First-principles data

## Li2CdSnS4 (space group Pmn2_1), +3% biaxial strain in the (010) plane
mBJ results
hole effective mass (harmonic mean over directions): 0.925 m₀